Calculated properties

formula	system	method	remark	electromechanical coupling kt² [%]
w-Al0.83Sc0.17N:Gd with Gd at 8.33% of cation sites	zero stress, one Al36Sc8Gd4N48 special quasirandom structure (SQS)	r2SCAN	the same calculation in r2SCAN+rVV10 missed its lab check	12.8
wurtzite AlN co-doped with B (8.33% of cation sites) and Lu (8.33% of cation sites)	zero stress, one Al40B4Lu4N48 special quasirandom structure (SQS)	PBEsol	the same calculation in r2SCAN+rVV10 missed its lab check	8.3
wurtzite Al0.67Sc0.33N with Ti on 8.33% of the cation sites and C on 8.33% of the anion sites	stress-free, one quasi-random Al28Sc16Ti4C4N44 cell	LDA	the same calculation in r2SCAN+rVV10 missed its lab check	32.3
wurtzite AlN with Mg on 8.33% of the cation sites and Si on 8.33% of the cation sites	(0001) film at -1% biaxial strain, one quasi-random Al40Mg4Si4N48 cell	r2SCAN	the same calculation in r2SCAN+rVV10 missed its lab check	4.8
w-Zn0.67Mg0.33O:Ca with Ca at 4.17% of cation sites	zero stress, one Zn30Mg16Ca2O48 special quasirandom structure (SQS)	r2SCAN	not checked against measurements	14.1
w-GaN:Y with Y at 4.17% of cation sites	zero stress, one Ga46Y2N48 special quasirandom structure (SQS)	r2SCAN+rVV10	not checked against measurements	2.3
wurtzite Al0.75Sc0.25N with La on 8.33% of the cation sites	(0001) film at 0% biaxial strain, one quasi-random Al32Sc12La4N48 cell	r2SCAN	the same calculation in r2SCAN+rVV10 missed its lab check	13.7
w-ZnO:Cd with Cd at 25% of cation sites	zero stress, one Zn36Cd12O48 special quasirandom structure (SQS)	r2SCAN	not checked against measurements	10.0
w-AlN:Sc with Sc at 16.7% of cation sites	(0001) film, -1% biaxial strain, one Al40Sc8N48 SQS	r2SCAN	the same calculation in r2SCAN+rVV10 missed its lab check	8.6
wurtzite ZnO with Mg on 50% of the cation sites, with the dopants confined to every second basal plane	stress-free, Zn24Mg24O48 cell	HSE06	not checked against measurements	14.4
wurtzite AlN co-doped with Zn (8.33% of cation sites) and Si (8.33% of cation sites)	(0001) film, +3% biaxial strain, one Al40Zn4Si4N48 SQS	r2SCAN+rVV10	this method missed its lab check	13.4
wurtzite AlN co-doped with Ca (8.33% of cation sites) and Ge (8.33% of cation sites)	zero stress, one Al40Ca4Ge4N48 special quasirandom structure (SQS)	PBEsol	the same calculation in r2SCAN+rVV10 missed its lab check	7.3
wurtzite AlN with Zn on 16.7% of the cation sites and Ti on 16.7% of the cation sites	(0001) film at 0% biaxial strain, one quasi-random Al32Zn8Ti8N48 cell	LDA	the same calculation in r2SCAN+rVV10 missed its lab check	9.1
wurtzite AlN co-doped with Mg (25% of cation sites) and Si (25% of cation sites)	zero stress, one Al24Mg12Si12N48 special quasirandom structure (SQS)	PBEsol	the same calculation in r2SCAN+rVV10 missed its lab check	7.8
w-AlN:In with In at 25% of cation sites, filling adjacent (0001) cation layers successively	fully relaxed Al36In12N48 supercell	PBEsol	the same calculation in r2SCAN+rVV10 missed its lab check	4.4
wurtzite Al0.75Sc0.25N with Mg on 4.17% of the cation sites and Hf on 4.17% of the cation sites	stress-free, one quasi-random Al32Sc12Hf2Mg2N48 cell	HSE06	the same calculation in r2SCAN+rVV10 missed its lab check	19.0
w-GaN:Fe with Fe at 25% of cation sites	zero stress, one Ga36Fe12N48 special quasirandom structure (SQS)	HSE06	not checked against measurements; an electronic state is unsure	1.7
wurtzite AlN co-doped with Mg (8.33% of cation sites) and V (4.17% of cation sites)	zero stress, one Al42Mg4V2N48 special quasirandom structure (SQS)	r2SCAN+rVV10	this method missed its lab check	7.4
w-GaN:Sc with Sc at 41.7% of cation sites, filling adjacent (0001) cation layers successively	fully relaxed Ga28Sc20N48 supercell	PBEsol	not checked against measurements	4.0
wurtzite Al0.75Sc0.25N with In on 2.08% of the cation sites	stress-free, one quasi-random Al35Sc12InN48 cell	PBEsol	the same calculation in r2SCAN+rVV10 missed its lab check	16.6
w-Al0.67Sc0.33N:La with La at 8.33% of cation sites	zero stress, one Al28Sc16La4N48 special quasirandom structure (SQS)	r2SCAN+rVV10	this method missed its lab check	16.7
wurtzite GaN co-doped with Zn (8.33% of cation sites) and Sn (8.33% of cation sites)	zero stress, one Ga40Zn4Sn4N48 special quasirandom structure (SQS)	LDA	not checked against measurements	2.3
wurtzite-type GaN doped with beryllium on 8.33% of the cation sites and oxygen on 8.33% of the anion sites	zero stress, one Ga44Be4N44O4 special quasirandom structure (SQS)	LDA	not checked against measurements	1.7
wurtzite Al0.67Sc0.33N co-doped with Zn (8.33% of cation sites) and Ti (8.33% of cation sites)	zero stress, one Al24Sc16Ti4Zn4N48 special quasirandom structure (SQS)	r2SCAN	the same calculation in r2SCAN+rVV10 missed its lab check; functionals disagree widely	25.4
w-AlN:Lu with Lu at 16.7% of cation sites	(0001) film, +2% biaxial strain, one Al40Lu8N48 SQS	r2SCAN+rVV10	this method missed its lab check	17.6
w-Al0.75Sc0.25N:La with La at 12.5% of cation sites	zero stress, one Al30Sc12La6N48 special quasirandom structure (SQS)	PBEsol	the same calculation in r2SCAN+rVV10 missed its lab check	16.0
wurtzite AlN with Mg on 18.8% of the cation sites and compensating vacancies on 6.25% of the N sites	stress-free, one quasi-random Al39Mg9N45 cell	r2SCAN+rVV10	this method missed its lab check	14.7
wurtzite-type GaN with Sc substituting 25% of the cations in c-axis-oriented columns	fully relaxed Ga36Sc12N48 supercell	r2SCAN	not checked against measurements	5.4
wurtzite-type Al0.67Sc0.33N doped with calcium on 4.17% of the cation sites and oxygen on 4.17% of the anion sites	zero stress, one Al30Sc16Ca2N46O2 special quasirandom structure (SQS)	PBEsol	the same calculation in r2SCAN+rVV10 missed its lab check	30.1
wurtzite AlN with Ca on 8.33% of the cation sites and Hf on 8.33% of the cation sites	(0001) film at -1% biaxial strain, one quasi-random Al40Ca4Hf4N48 cell	r2SCAN+rVV10	this method missed its lab check	7.0
wurtzite AlN with Li on 8.33% of the cation sites and Si on 16.7% of the cation sites	stress-free, one quasi-random Al36Si8Li4N48 cell	PBEsol	the same calculation in r2SCAN+rVV10 missed its lab check	6.8
w-ZnO:Ca with Ca at 25% of cation sites	(0001) film, -3% biaxial strain, one Zn36Ca12O48 SQS	LDA	not checked against measurements	8.0